| Crystal | Space group | Method | Result |
|---|---|---|---|
| Mo2NiB2 | Immm | r²SCAN | formation energy per atom -0.51 eV per atom |
| Mg3Hf6N8 | P-3m1 | r²SCAN | volume per atom 12.0 A^3/atom |